Computed values

Compound, Symmetry, Functional, Calculated E_g^dir [eV]
Cd5MgS6, "C222, #21", PBEsol+D3, 1.335